DFT results

Calculations on the aqueous oxidation of the Si-H bond of SiH(CH3)2-H (a cluster model of hydrogen-rich SiC or SiCO) by H2O2 (single-step oxidation in 1 M etchant, 3 extra water molecules treated explicitly) with ωB97M-V/SMD//B3LYP-D4 (remark: this method missed its lab check) yield an electronic energy change on forming the reactant complex from the isolated reactants of -17.6 kJ mol⁻¹, an electronic energy of the transition state relative to the separated reactants (Si-O forms, H-O forms, Si-H breaks and O-O breaks) of 103.7 kJ/mol and an electronic energy of the post-reaction complex with respect to the separated reactants of -467.4 kJ mol⁻¹.
With DFT-r2SCAN, we obtain for Cl on O's site in amorphous Ga-Zn oxide (Ga:Zn = 1:1) (at an O site originally bonded to Ga at 1.84 Å, Ga at 1.86 Å, Zn at 1.94 Å) (remark: a learned potential made the glass; not checked against measurements; one site in one model; includes a lasting rearrangement of the glass) a reaction energy Er for occupying the vacant O site from ½Cl2 (charge state going from 0 to +1, electron chemical potential at the CBM, negative if downhill) of -1.59 eV.
Calculations on aqueous-phase rupture of the Si–O linkage by H3PO4 in gallium silicate modeled as the cluster SiF3-OGa(OH)2(H2O) (3 extra explicit H2O, [etchant] = 1 M, associative pathway) with ωB97M-V/C-PCM//B3LYP-D4 (remark: this method missed its lab check; includes the metal's uptake of water; the metal may hold too few waters; forms with a further bridge, which can be much lower, were left out) yield a relative free energy ΔG of the adduct INT3 at 25 °C with the separated reactants as reference of -23.6 kJ mol⁻¹, a Gibbs free energy of the fourth intermediate (adduct) relative to the separated reactants at 25 °C of -9.9 kJ mol⁻¹, a free energy of TS5 (Si-O bond breaking) at 25 °C with respect to the separated reactants of 16.0 kJ mol⁻¹ and a ΔG(separated reactants → product complex) at 25 °C of -5.2 kJ mol⁻¹.
With RPBE, we obtain for volume diffusion of Mo in fcc Rh (remark: the same calculation in r2SCAN missed its lab check) a vacancy-mediated migration barrier of substitutional Mo on Rh sites, as an Mo–vacancy pair of 2.06 eV.
Calculations on an N atom (in C6H18HfN3; bonded to 2 C and Hf; one of 2 alike) of the adsorbed product of the step Hf(NMe2)4 → Hf(NMe2)3* + NMe2* on O(2×1)/W(110) with threefold-hollow adsorption at θ_O = 0.5 (θ = 0.88 nm⁻²) with r2SCAN on r2SCAN+rVV10 geometries (remark: the product may have lower forms; the hole is probably overscreened in this small cell) yield a q_Bader(N) with the core hole (hole charge included) of -1.19 e and an increase in the adsorbate's Bader electron population with the core hole (an overestimate of the charge transfer) of 0.50.
Calculations on substitutional Cr on the Ga site (Cr_Ga) in beta-Ga2O3 (octahedrally coordinated Ga site, +1 charge state, spin with 2 unpaired electrons, without carrier scattering, 1e20 cm⁻³ defects) with PBEsol (partly with r2SCAN force constants) + T-matrix and Boltzmann transport (remark: the same calculation in r2SCAN missed its lab check on dopants that give free carriers; the defect's scattering is probably a little low; leaves out scattering by the defect's spin or reorientation; the change in the bonds probably reaches beyond the atoms calculated; the longest shear waves are probably too slow; sensitive to a small gap between the defect's levels) yield a mean phonon scattering rate at 1 THz due solely to defect-induced IFC changes of 0.42 ns⁻¹.
With DFT-r2SCAN, we obtain for substitutional Co on the Zn site (Co_Zn) in ZnO (charge-neutral, N↑ − N↓ = 3) a Co off-centering distance d_off of 0.01 Å.
With optB88-vdW on rev-vdW-DF2 geometries, we obtain for an ordered monolayer of the carboxylic acid C13H23F3O2 (R-COOH → RCOO* + ½ H2, R = 12,12,12-trifluorododecyl) on Ag(111) (clean surface) (packing density 4.63 molecules/nm², 1 per supercell) (remark: not checked against measurements; noisy by about 0.05 eV) a Φ_bare of 4.80 eV.
With ωB97M-V/SMD//B3LYP-D4, we obtain for the attack of HF(aq) that breaks the Si–N bond of SiF3-NHSiF3 (a cluster representing silicon nitride) (3 extra explicit H2O, [etchant] = 1 M, associative pathway) (remark: this method missed its lab check; ωB97M-V's Si-N barriers are far below those from measured etch rates) an in vacuo electronic energy contribution to the free energy of activation at 25 °C of 30.4 kJ mol⁻¹, a continuum solvation component of the Gibbs free energy barrier at 25 °C of 5.5 kJ mol⁻¹, a ZPE correction to the activation free energy at 25 °C of -6.6 kJ mol⁻¹, a ΔH‡_thermal (25 °C, excl. ZPE) of 0.6 kJ mol⁻¹ and an entropy term (-TΔS) of the free energy barrier at 25 °C of -0.6 kJ mol⁻¹.
With DFT-r2SCAN, we obtain for substitutional N on the C site next to substitutional S on the C site (N_C–S_C) in 4H-SiC in P63mc (4H polytype, charge +1, on the C site with 4 Si at 1.88 to 1.90 Å and the C site with 4 Si at 1.89 Å, atom: Si with 2 C at 1.85 to 1.86 Å, 1 N at 1.87 Å, 3 Si at 2.40 to 2.58 Å and 1 S at 2.48 Å, 1.9 Å from the defect) a Si Bader charge q (ground state) of 1.87 e and a Bader charge difference Δq of Si (defective minus pristine crystal) of -0.87 e.
With transition-state theory on HSE06//r2SCAN+rVV10 with r2SCAN+rVV10's prefactor, we obtain for a lone Pd adatom on F/Si(111) with every first-layer Si atom bearing one F (remark: the same calculation in r2SCAN+rVV10 missed its lab check on barriers; the adatom is metastable, as it's lower once it enters or rearranges the surface; it lies within the top layers, so is no ordinary adatom; the saddle lies beneath the surface; an idealized termination) a hop frequency per pathway in the easiest direction at 25 °C of 3.9e+07 s⁻¹, a hop frequency per pathway in the easiest direction at 100 °C of 3.7e+08 s⁻¹, a hop frequency per pathway in the easiest direction at 250 °C of 4.8e+09 s⁻¹ and a hop frequency per pathway in the easiest direction at 400 °C of 2e+10 s⁻¹.
With r2SCAN ΔSCF on r2SCAN+rVV10 geometries, we obtain for a W atom (bonded to 4 N, and to Ir of the surface) of intact adsorbed W(NtBu)2(NMe2)2 on adsorbate-free Ir (111) facet (θ = 0.63 nm⁻²) (remark: not checked against measurements; less sure for a transition metal in a compound) a core-level W 4f7/2 binding-energy shift (relative to W bonded to 4 N in gaseous W(NtBu)2(NMe2)2, after adding the adsorbate-free surface's work function) of -0.05 eV, an initial-state part of the W 4f7/2 shift (relative to W bonded to 4 N in gaseous W(NtBu)2(NMe2)2, after adding the adsorbate-free surface's work function) of 2.26 eV and a final-state (screening) part of the W 4f7/2 shift (relative to W bonded to 4 N in gaseous W(NtBu)2(NMe2)2, after adding the adsorbate-free surface's work function) of -2.31 eV.
Calculations on dissolved Co in ZrSi2 in Cmcm (rich limits set by the pure elements or spontaneous vacancies, ignoring other compounds) with PBEsol on r2SCAN geometries (remark: the same calculation in r2SCAN missed its lab check) yield an equilibrium Ea for Zr-vacancy-assisted diffusion from the ground-state site, Zr-rich of 11.01 eV, an activation energy for Si-vacancy-mediated diffusion at equilibrium under Zr-rich conditions, referenced to the most stable site of 2.38 eV, an activation energy for Zr-vacancy-mediated diffusion at equilibrium under Si-rich conditions, referenced to the most stable site of 6.46 eV and an equilibrium Ea for Si-vacancy-assisted diffusion from the ground-state site, Si-rich of 4.66 eV.
With r2SCAN with HSE06 band edges, we obtain for substitutional Pd on the Ge site (Pd_Ge) in quartz-type GeO2 (remark: less sure for a partly filled d or f shell; a charge may not be stable; an unsure finite-size correction; the host's gap may be too narrow) a (2−/4−) thermodynamic transition level above the valence band edge of 5.46 eV and a (2−/4−) thermodynamic transition level below the conduction band edge of 0.02 eV.
With r2SCAN+rVV10, we obtain for restructured fluorinated hexagonal La2O3(0001) bearing F, with 6.7 HF nm⁻² adsorbed (1.20 nm² supercell) (remark: a rebuilt layer, which a real surface needn't reach; from a provisional projection) an average ICOHP of intact back bonds to F and O before modification, for surface La that bonds to 1 added F of -3.21 eV and an average ICOHP of intact back bonds to F and O after modification, for surface La bonded to 1 added F of -3.07 eV.
Calculations on one impact of a neutral 25 eV Cl atom on uncovered Ru(0001) substrate (0 K slab, normal-incidence trajectory whose line lies 0.77 Å from one Ru at the top and 1.30 Å from another Ru 2.0 Å under the top) with r2SCAN molecular dynamics (remark: not checked against measurements; one trajectory, not a mean) yield a number of target bonds broken and not re-formed of 0.00.
Calculations on carbon on the oxygen site near the interface of a-HfO2 on a-InGaZnO4 (6.7 Å into the a-InGaZnO4 from interface 1) with TASK (remark: one site in one model; a metastable level in HSE06; the glass itself may hold the carrier; a nearby site is lower; a lower state of another sort isn't counted; includes a wider rearrangement of the stack; the same calculation in HSE06 missed its lab check) yield an E(+3/+2) − EV, with EV of amorphous InGaZnO4 of 0.64 eV.
With DD-RSH-CAM, we obtain for interstitial Au (Au_i) in hexagonal MoSi2 (remark: a lower state may be missing; a charge may not be stable; a further charge may be stable; this method missed its lab check) a highest stable defect charge state of 1 e and a minimum stable charge q_min of -1 e.
Calculations on a surface Hf atom (bonded to 7 O and F; 5.5 Å below the adsorbate-free surface's top heavy atom) beside intact adsorbed AlEt3 on HfO2(-111) (monoclinic, fluorinated, F coverage 18.3 nm⁻²) (θ = 0.76 nm⁻²) with PBEsol ΔSCF on r2SCAN+rVV10 geometries (remark: its lab check passed, but had no case like this; the surface is metastable, as it has a lower form; partly dissociated, with a bond stretched by over 18%; its calibration, in a metal, may not carry over; a bond of the surface opens; less sure for a transition metal in a compound) yield a BE(Hf 4f7/2) relative to E_vac of the surface prior to adsorption (single-line experimental calibration) of 23.34 eV.
With r2SCAN + Landauer transport, we obtain for Mn at the Σ3 (112) symmetric tilt boundary with a [1-10] tilt axis in fcc copper (substituted for Cu, areal solute concentration 3.19 atoms/nm²) (remark: this method missed its lab check on pure metals' clean boundaries; what a magnetic solute adds depends strongly on the functional; may not be converged) a solute contribution to the specific grain boundary resistance of 0.081 fΩ m², a resistance-area product of 0.186 fΩ m², a R̄ of 17.4 % and an area-normalized Landauer conductance of 0.9314 ×10¹⁵ S/m².
With PBE0-D3(BJ)/SMD//B3LYP-D4 with no outer waters and a literature proton hydration energy, we obtain for the electrode reaction [Cu(C6H5O3)(H2O)4]⁺ + e⁻ ⇄ [Cu(C6H5O3)(H2O)] + 3H2O (aqueous) (ligand, in any protonation state: maltolate) (remark: the same calculation in ωB97M-V/SMD missed its lab check; the method's mean absolute error on like measurements is 0.38 V) a standard potential E° vs. SHE of 0.11 V.
With DFT-r2SCAN, we obtain for a Zn atom (bonded to 4 O; 3.64 Å from the defect) at interstitial H (charge -1; as a hydroxyl; nearest metals Zn at 2.4 Å, Zn at 2.4 Å, Zn at 2.6 Å, Zn at 2.8 Å and In at 2.9 Å) in amorphous indium zinc oxide with an atomic In:Zn ratio of 1:5 (remark: not checked against measurements; a learned potential made the glass; it may ionize in a larger cell; metals trap two of the electrons, and in HSE06 such forms are almost never as stable as charge +1; without the cell's charged background, about 0.2 eV higher per unit of positive charge; with the core hole its sign may differ) an initial-state ΔBE(Zn 1s) vs. the Zn mean in the defect-free film of -0.32 eV and a Zn 1s binding energy shift without final-state effects, relative to the same atom in the absence of the defect of -0.02 eV.
Calculations on an ordered monolayer of the thiol C12H23F3S (R-SH → RS* + ½ H2, R = 12,12,12-trifluorododecyl) on bare Al(111) (4.84 molecules per nm², 1 per cell) with rev-vdW-DF2 (remark: not checked against measurements; a thicker slab binds a little more weakly) yield a monolayer formation energy per molecule from the uncoated substrate and the vapor (negative values favorable) of -2.08 eV and an energy change per unit area on reaction of the gas with the uncoated surface (negative if energy is released) of -10.1 eV/nm².
With r2SCAN with HSE06 band edges, we obtain for interstitial Ar (Ar_i) in rhombohedral AlF3 (remark: a lower state may be missing; the carriers may be the host's own; a charge may not be stable; a further charge may be stable) a highest stable defect charge state of 1 e.